Calculated properties

According to HSE06, a Mg dopant on an Al site paired with a Mg dopant on an Al site (Mg<sub>Al</sub>–Mg<sub>Al</sub>) in alpha-Al<sub>2</sub>O<sub>3</sub> (charge 0, spin 1, about Ci symmetry, nucleus: Al with 6 O at 1.83 to 1.98 Å, 1.96 Å from the atom with the most spin, mean of 2 alike) (remark: the isotropic part lacks core polarization) has a smallest-magnitude principal component of A(²⁷Al) of -5.56 MHz, a principal ²⁷Al hyperfine coupling of second-largest magnitude of -7.01 MHz and a largest-magnitude principal component of A(²⁷Al) of -7.20 MHz.

At the r2SCAN level, a periodically ordered alloy containing 1 Mn_W per 16 W lattice sites in W (Im-3m, No. 229) (neutral W15Mn cell of symmetry Pm-3m, in tension along [100], other stresses relaxed) shows a volume change at 1% tensile strain of 0.4 %, a volume change at 2.5% tensile strain of 1.1 %, a volume change at 5% tensile strain of 2.1 %, a volume change at 7.5% tensile strain of 3.1 %, a volume change at 10% tensile strain of 3.9 % and a volume change at 12.5% tensile strain of 4.5 %.

At the HSE06 on r²SCAN geometries level, one extra Sr atom in amorphous SiC:H containing 42% H (charge 0, mean over cells) (remark: not checked against measurements; the glass is a bond-switching model; a lower path may be missing; charge or spin leaves the guest in some cells) shows an energy barrier to migrate 10 Å from the most stable site of 2.91 eV.

At the rev-vdW-DF2 level, a 3-atom ruthenium cluster adsorbed on the hydrogen-passivated 4H-SiC(0001) surface (one H per outermost Si) (lowest form found, including any reaction with the surface) (remark: the same calculation in r2SCAN+rVV10 missed its lab check; it reacts with the surface, and a lower structure may well be missing) shows a −E<sub>form</sub> per atom of the adsorbed cluster, relative to isolated adatoms (positive = stable) of 0.55 eV.

At the r²SCAN on HSE06 geometries level, a Ta dopant on a Zr site paired with a Ga dopant on a Zr site (Ta<sub>Zr</sub>–Ga<sub>Zr</sub>) in m-ZrO<sub>2</sub> (charge -1, spin 1/2, about C1 symmetry, nucleus: Ta with 7 O at 2.02 to 2.22 Å, part of the defect and with the most spin) shows a Voronoi atomic spin population ρ of 0.551 electrons.

At the r2SCAN level, C on Si's site with added F near the interface of nitrided SiO2 on the polar faces of 4H-SiC (3.2 Å into the 4H-SiC from interface 1, the Si face, (0001), of 4H-SiC against nitrided SiO2) (remark: one site in one model; not checked against measurements) shows a binding energy (positive if bound) relative to interstitial F 7.3 Å into the 4H-SiC, Fermi level at mid-gap of 4H-SiC of 1.94 eV and a dissociation energy to interstitial F 7.3 Å inside the 4H-SiC, Fermi level at the bottom of the 4H-SiC conduction band of 0.71 eV.

According to r²SCAN+rVV10//rev-vdW-DF2, the reaction Ru(CH2CHCH2)2(cod)* → Ru(CH2CHCH2)(CH2CHCH)(cod)* + H* on Ru(0001) precovered with 7.5 CO per nm² (1.59 nm² cell, cod: 1,5-cyclooctadiene) (remark: the same calculation in rev-vdW-DF2 missed its lab check on clean surfaces' barriers) has an activation energy (E<sub>a</sub>) relative to the adsorbed reactant state of 0.65 eV.

According to r2SCAN, a Zn atom (bonded to 4 O; to 5 O without the defect; 3.02 Å from the defect) at an O vacancy holding one H (charge -1; as H on metal; the missing O was bonded to 2 Ga and 1 Zn; nearest metals Ga at 1.9 Å, Zn at 2.1 Å, Ga at 2.6 Å, Zn at 3.0 Å and Zn at 3.1 Å) in amorphous Ga-Zn-O with Ga:Zn = 1:1 (remark: not checked against measurements; a learned potential made the glass; metals trap two of the electrons; without the cell's charged background, about 0.2 eV higher per unit of positive charge; with the core hole its sign may differ) has a Zn 1s binding energy shift without final-state effects, relative to the Zn average in the defect-free film of -0.05 eV and an initial-state Zn 1s core-level binding energy shift relative to the same atom in the defect-free structure of -0.16 eV.

At the G0W0@ωB97X-D3(BJ)//ωB97X-D3(BJ) level, gaseous GeI4 (name: germanium tetraiodide) shows an ionisation energy of occupied level 1, counted from the highest, degenerate levels grouped of 9.8 eV, an ionisation energy of occupied level 2, counted from the highest, degenerate levels grouped of 10.2 eV, an ionisation energy of occupied level 3, counted from the highest, degenerate levels grouped of 10.7 eV, an ionisation energy of occupied level 4, counted from the highest, degenerate levels grouped of 12.5 eV and an ionisation energy of occupied level 5, counted from the highest, degenerate levels grouped of 16.7 eV.

At the r2SCAN level, a-La<sub>2</sub>O<sub>3</sub>/a-SiO<sub>2</sub> interface with a nearby oxygen vacancy (4.6 Å into the amorphous SiO2 from interface 2, at a site bonded to 2 Si, Fermi level at the VBM of amorphous La2O3, against O2 molecules) (remark: one site in one model; the defect moves or rebonds away from this site; not converged with the cell's size; an unsure charge correction; not checked against measurements) shows a formation energy (q = +2) of -0.23 eV.

According to RPBE, one Ag atom adsorbed on the Ir(111) slab with an applied equibiaxial tensile strain of 3% (remark: not checked against measurements) has a minimum activation energy for surface diffusion by hopping of 0.097 eV.

At the HSE06 ΔSCF on r²SCAN+rVV10 geometries level, a Ti atom (bonded to 4 O, and to N of the surface) of intact adsorbed Ti(OiPr)4 on bare (0001)-oriented β-Si<sub>3</sub>N<sub>4</sub> surface (coverage 0.67 per nm²) (remark: its lab check passed, but had no case like this; the surface is metastable, as it has a lower form; its calibration, in a metal, may not carry over; less sure, as electrons probably drifted into a level that the hole pulls down; less sure for a transition metal in a compound) shows a Ti 2p3/2 BE (vs. E<sub>vac</sub> of the adsorbate-free surface, one-point calibration to experiment) of 463.36 eV.

According to r2SCAN, ZrO<sub>2</sub> (polar orthorhombic, No. 29) doped with Mg and Mo on 3.12% and 3.12% of the cation sites respectively (stress-free, one quasi-random Zr30MgMoO64 cell, uniform polarization reversal through the tetragonal structure) (remark: the same calculation in r2SCAN+rVV10 missed its lab check; real films switch at far lower fields) has a forward-switching intrinsic E<sub>c</sub>, from the steepest gradient of the energy–polarization path of 7.1 MV/cm and an E<sub>c</sub>,int from the path's maximum slope, backward direction of 6.7 MV/cm.

At the r²SCAN+rVV10 level, the band of the rock of CH3 bonded to Si (mixed with the antisymmetric Si-C stretch of CH3 bonded to Si; the 2nd highest in wavenumber of 3 such; 2 modes per cell) at the reacting site before the step O-SiMe3* + MoO2Cl2 → O-MoO2Cl* + SiMe3Cl (earlier: SiMe3(NMe2) binds at O-H and loses NMe2 as HNMe2) on Q³ α-cristobalite SiO<sub>2</sub>(101) surface (4.9 SiOH nm⁻²) (1.6 nm² cell) shows a participation of the named motion in the band of 58 %.

At the LAK on r²SCAN geometries level, an O atom (bonded to 2 In and 1 Ga; 3.09 Å from the defect) at an O vacancy (charge 0; the missing O was bonded to 3 In and 1 Ga; nearest metals Ga at 1.6 Å, In at 2.1 Å, In at 2.6 Å, In at 2.6 Å and Ga at 3.6 Å) in amorphous In-Ga oxide (In:Ga = 1:1) (remark: such values missed their lab check; a learned potential made the glass) shows a ¹⁷O quadrupolar coupling constant C_Q of 4.70 MHz.

According to PBEsol, the band of the umbrella of CH3 bonded to N (mixed with the antisymmetric deformation of CH3 bonded to Si; 2 modes per cell) at the reacting site before the step O-H* + O-SiMe2(NMe2)* → (O)2SiMe2* + HNMe2 (earlier: SiMe2(NMe2)2 binds at O-H and loses NMe2 as HNMe2) on amorphous InGaZnO<sub>4</sub> surface model (OH coverage = 6.9 nm⁻²) (1.2 nm² cell) (remark: not checked against measurements; one small patch, and a learned potential made the glass) has a per-cell infrared absorption intensity for light polarized normal to the surface of 3.8 km/mol.

At the LDA on r²SCAN+rVV10 geometries level, the Ru/o-ZrO<sub>2</sub>/Ru stack in short circuit ((111)-oriented Pca2_1 film, (0001)-oriented metal) (6 cation planes thick, hcp Ru strained to fit the film, abrupt single-domain model, polarization counted from cubic fluorite, with 1 O added for each outermost cation at its top interface, polarized away from the top interface) (remark: not checked against measurements) shows a change in the top electron barrier on going from the stoichiometric to the off-stoichiometric interface of 0.73 eV.

At the LC-ωPBE-D3(BJ)/SMD//B3LYP-D4 with no outer waters level, the aqueous conversion of [Co(C2H8N2)(OH)(H2O)3]²⁺ (octahedral, singlet, ligand bound by 2 amine N) to [Co(C2H8N2)(OH)(H2O)3]²⁺ (octahedral, quintet, ligand bound by 2 amine N) (ligand, in any protonation state: ethylenediamine) (remark: not checked against measurements) shows a standard ΔG at 25 °C of 60.3 kJ mol⁻¹.

According to RPBE//rev-vdW-DF2, the reaction SiH2Cl2* → SiH2Cl* + Cl* on Si-terminated MnP-type RhSi(011) (axes b < a < c) precovered with 4.4 PF3 per nm² (1.58 nm² cell) has a reverse barrier referenced to the products adsorbed separately of 1.65 eV and an apparent activation barrier, referenced to the gas-phase reactant of 2.71 eV.

According to ωB97M-V/C-PCM//B3LYP-D4, the aqueous Ga(OH)F(H<sub>2</sub>O)-OGa(OH)<sub>2</sub>(H<sub>2</sub>O) + HF + H<sub>3</sub>O⁺ reaction (Ga–O cleavage, Ga<sub>2</sub>O<sub>3</sub> cluster model) (3 further explicit waters, etchant at 1 mol/L, its parts already together, a path on which the metal first binds the new group) (remark: this method missed its lab check; the metal has fewer neighbors than in many solids, so may react far more easily than its film; the metal may hold too few waters; ωB97M-V's barriers on metals are below measured ones; forms with a further bridge, which can be much lower, were left out) has a ΔG‡ at 25 °C (maximum rise in G from the reactants or any prior minimum) of 51.0 kJ mol⁻¹ and a log10 k (Eyring, per bond, k in s⁻¹, 25 °C, 1 M preassociated etchant) of 3.9.

According to BEEF-vdW on rescaled rev-vdW-DF2 geometries, nitrogen interstitial in the subsurface region of NbSi<sub>2</sub>(10-12) (Si-terminated) (the most weakly bound atom of an adsorbed layer of 4.9 N atoms/nm² (5 per cell), with the others left on the surface, most stable site up to 2.15 Å deep) (remark: the same calculation in rev-vdW-DF2 missed its lab check on pure metals) has an energy difference ΔE with respect to N at the surface adsorption site of 0.58 eV.

According to HSE06 on r²SCAN geometries, an In atom (bonded to 5 O at 2.08 to 2.16 Å) in amorphous In-Zn-O with In:Zn = 5:1 (defect-free, quenched sample 3) (remark: such values missed their lab check, which had only other elements; a learned potential made the glass) has a nuclear quadrupole interaction constant C_Q(¹¹⁵In) of -255 MHz.

According to r2SCAN, vacancy-mediated migration of Mg in Ti<sub>2</sub>AlN (P6<sub>3</sub>/mmc, No. 194) (on Al's site, paired with a vacancy of Al) has a transition-state magnesium magnetic moment of 0 Bohr magnetons, a relaxation volume ΔV<sub>rel</sub> at the transition state of 7.5 Å^3, a closest Mg-Ti contact in the saddle-point configuration of 2.86 Å and a closest Mg-Al contact in the saddle-point configuration of 2.96 Å.

At the HSE06 level, an O atom (bonded to 2 Si at 1.60 to 1.62 Å with an angle of 146°; 3.3 Å from the defect's centre; 4.3 Å into the amorphous SiO2 from the other interface) at interstitial H (charge -1; 5.1 Å into the amorphous SiO2 from the interface) in a stack of Si(001)–SiO<sub>2</sub> interface subjected to a biaxial compression of 1.5% (remark: one small model of the interface) shows a q<sub>IAO</sub>(O) in the ground state of -0.93 e.

According to RPBE molecular dynamics, one impact of a neutral 50 eV Ar atom on clean Cu(111) dosed with 9.1 Cl atoms per nm² (incident along the normal, aimed at a point 0.1 Å from the highest Cu atom, on a line that passes 1.83 Å from Cl 1.6 Å above the top and 1.97 Å from Cl 1.6 Å above the top, slab at 0 K) (remark: not checked against measurements; one trajectory, not a mean) has a maximum depth d<sub>max</sub> of Ar below the topmost host atom (negative above it) of -1.11 Å and a greatest recoil energy of any of the slab's atoms of 32.47 eV.

At the r2SCAN level, an O atom (bonded to 1 In, 1 Ga and 1 Zn; 3.75 Å from the defect) at interstitial H (charge +1; as a hydroxyl; nearest metals Zn at 2.4 Å, In at 2.5 Å, Zn at 2.6 Å, Ga at 2.8 Å and Zn at 3.5 Å) in amorphous In-Ga-Zn-O (In:Ga:Zn = 1:3:2) (remark: not checked against measurements; a learned potential made the glass; without the cell's charged background, about 0.2 eV higher per unit of positive charge; with the core hole its sign may differ) shows an O 1s binding energy shift without final-state effects, relative to the O average in the defect-free film of -0.30 eV and an initial-state O 1s core-level binding energy shift relative to the same atom in the defect-free structure of 0.26 eV.

At the transition-state theory on RPBE//r²SCAN+rVV10 level, the etch step (*NH)(*O)SiF2 + HF(g) → (*NH)SiF3 + *OH (HF breaking the Si-O back bond; once the site has reacted with 1 HF) on amorphous Si<sub>2</sub>N<sub>2</sub>O with NH<sub>2</sub>, OH and NH surface densities of 1.7, 3.4 and 3.4 nm⁻², respectively (at the Si that starts bonded to F at 1.58, F at 1.60, O at 1.62 and N at 1.68 Å, whose 1.62 Å bond breaks, 1.18 nm² cell) (remark: r2SCAN+rVV10 missed its lab check on barriers; a higher saddle may lie on the way; its edge-sharing tetrahedra may be unusually reactive; one patch of a glass that a learned potential made; one site of one small amorphous model; the surface is metastable, as it has a lower form) shows a log base 10 of the number of barrier crossings per second per open site from the gas at 250 °C and 1 Torr of -11.6, a log base 10 of the number of barrier crossings per second per open site from the gas at 600 °C and 1 Torr of -6.2, a common logarithm of the rate coefficient in s⁻¹ for crossing the barrier from the adsorbed state at 25 °C of -22.3, a common logarithm of the rate coefficient in s⁻¹ for crossing the barrier from the adsorbed state at 250 °C of -7.5 and a common logarithm of the rate coefficient in s⁻¹ for crossing the barrier from the adsorbed state at 600 °C of 0.5.

At the r²SCAN on r²SCAN+rVV10 geometries level, a substrate-free HfO<sub>2</sub> film with a thickness of 6 cation layers, cut parallel to the (100) plane of the polar Pca21 crystal (polar axis c, 1×2 cell, bare, doped with 1 Ca for Hf and 1 O vacancy per 51 Å² cell, dopants in the outermost cation layer) (remark: not checked against measurements; the doped film is only metastable) shows an incorporation energy per Ca dopant from rocksalt CaO, with monoclinic HfO<sub>2</sub> as by-product of -0.121 eV per Ca and a dopant-induced shift in the vacuum-level step ΔE<sub>vac</sub> (dopant side minus far side) of -0.90 eV.

According to B3LYP-D4/C-PCM, the second transition state in the aqueous oxidation of the Si-Si bond of SiF2-Si on an edge of a ten-atom cage cut from silicon and capped with H, as on a (100) face (a cluster model of silicon) by H2O2 with HF (3 further explicit waters, etchant at 1 mol/L, its parts already together, multistep oxidation; at this point: Si-O forms, Si-Si breaks, O-O breaks and H transfer) has a Si–Si distance to the leaving group of 2.474 Å and an imaginary frequency magnitude of 263 cm-1.

At the HSE06 on r²SCAN geometries level, a Zn atom (bonded to 4 O; 3.77 Å from the defect) at interstitial H (charge +1; as a hydroxyl; nearest metals In at 2.6 Å, In at 2.7 Å, In at 2.7 Å, Zn at 2.8 Å and In at 2.9 Å) in amorphous In-Zn-O with In:Zn = 2:1 (remark: such values missed their lab check; a learned potential made the glass; includes a lasting rearrangement of the glass) shows a ⁶⁷Zn C_Q of 36.0 MHz.

At the r²SCAN on HSE06 geometries level, O on As's site next to Se on As's site in zinc-blende GaAs (F-43m) (charge +1, spin 1/2, about Cs symmetry, nucleus: As with 4 Ga at 2.44 to 2.46 Å, 2.46 Å from the atom with the most spin, mean of 2 alike) (remark: this charge is never the stable one) shows an arsenic-75 quadrupolar coupling constant C<sub>Q</sub> of 27.0 MHz and a Voronoi atomic spin population ρ of 0.083 electrons.

According to HSE06, a Ta dopant on a Hf site paired with a Sc dopant on a Hf site (Ta<sub>Hf</sub>–Sc<sub>Hf</sub>) in HfZrO<sub>4</sub> (Pc, No. 7) (polar orthorhombic phase, Hf and Zr in alternate (001) planes, charge -1, spin 1/2, about C1 symmetry, nucleus: Zr with 7 O at 2.04 to 2.26 Å, 3.44 Å from the atom with the most spin) (remark: hardly checked against measurements for such a metal; the isotropic part lacks core polarization) has a ⁹¹Zr dipolar hyperfine term T (A∥ = a<sub>iso</sub> + 2T) of -0.46 MHz.